compound; space group; functional; result
Fe2MoO6; P63/mmc; r2SCAN+U; bulk modulus K 95 GPa
C3 Hf2 Mn4 Zn3; C2/c; DFT (r2SCAN); calculated band gap 0.00 eV